DFT results

A Mg dopant on a Si site in alpha-quartz silica (P3221, no. 154) (charge -1, spin 1/2, about C1 symmetry, nucleus: Si with 4 O at 1.56 to 1.64 Å, 3.65 Å from the atom with the most spin) was studied in DD-PBE0 on HSE06 geometries (remark: HSE06, which gave the structure, may spread the hole too far; the isotropic part lacks core polarization), where its isotropic ²⁹Si hyperfine coupling a equals 0.36 MHz and its axial ²⁹Si hyperfine coupling b (A∥ = a + 2b) equals -0.29 MHz.
Within HSE06 hybrid DFT, substitutional Zn adjacent to a Cu interstitial in diamond cubic silicon (charge 0, spin 1/2, about Cs symmetry, nucleus: Si with 4 Si at 2.35 to 2.36 Å, 3.81 Å from the atom with the most spin, mean of 2 alike) (remark: the isotropic part lacks core polarization) is found to have an isotropic ²⁹Si hyperfine coupling a of -6.56 MHz and an axial ²⁹Si hyperfine coupling b (A∥ = a + 2b) of -2.48 MHz.
A B dopant on a Si site in 4H-silicon carbide (4H polytype, charge 0, spin 1/2, on the hexagonal site of Si, about Cs symmetry, nucleus: Si with 4 C at 1.86 to 1.89 Å, 1.86 Å from the atom with the most spin, mean of 2 alike) was studied in HSE06 hybrid DFT (remark: the isotropic part lacks core polarization), where its isotropic ²⁹Si hyperfine coupling a equals 27.4 MHz and its axial ²⁹Si hyperfine coupling b (A∥ = a + 2b) equals 0.72 MHz.
A Fe dopant on a Si site in sinoite (disilicon dinitride oxide) (charge -1, spin 5/2, about C1 symmetry, nucleus: Si with 1 O at 1.58 Å and 3 N at 1.73 to 1.74 Å, 3.18 Å from the atom with the most spin) was studied in HSE06 hybrid DFT (remark: the isotropic part lacks core polarization), where its isotropic ²⁹Si hyperfine coupling a equals -5.01 MHz and its axial ²⁹Si hyperfine coupling b (A∥ = a + 2b) equals -0.77 MHz.
A Ti dopant on a Si site adjacent to a N monovacancy in beta-silicon nitride (P63/m, no. 176) (charge -3, spin 1, on the N site with 3 Si at a mean 1.74 Å, about Cs symmetry, nucleus: Si with 3 N at 1.79 to 1.84 Å and 1 Ti at 2.48 Å, 2.48 Å from the atom with the most spin, mean of 2 alike) was studied in r2SCAN on HSE06 geometries (remark: the ground state is unsure; the isotropic part lacks core polarization), where its isotropic ²⁹Si hyperfine coupling a equals 64.6 MHz and its axial ²⁹Si hyperfine coupling b (A∥ = a + 2b) equals -2.52 MHz.
Within r2SCAN on HSE06 geometries, a Fe interstitial in zincblende Si0.5Ge0.5 (an ordered alloy, charge +1, spin 3/2, about C3v symmetry, nucleus: Si with 4 Ge at 2.38 to 2.44 Å and 1 Fe at 2.50 Å, 2.5 Å from the atom with the most spin) (remark: the isotropic part lacks core polarization) is found to have an isotropic ²⁹Si hyperfine coupling a of 2.79 MHz and an axial ²⁹Si hyperfine coupling b (A∥ = a + 2b) of 1.17 MHz.
Within r2SCAN on HSE06 geometries, an Al dopant on a Si site in hafnon (hafnium silicate) (charge +1, spin 1, about C2 symmetry, nucleus: Si with 4 O at 1.62 to 1.63 Å, 3.27 Å from the atom with the most spin, mean of 2 alike) (remark: a lower, rearranged state exists; the isotropic part lacks core polarization) is found to have an isotropic ²⁹Si hyperfine coupling a of 3.14 MHz and an axial ²⁹Si hyperfine coupling b (A∥ = a + 2b) of -0.16 MHz.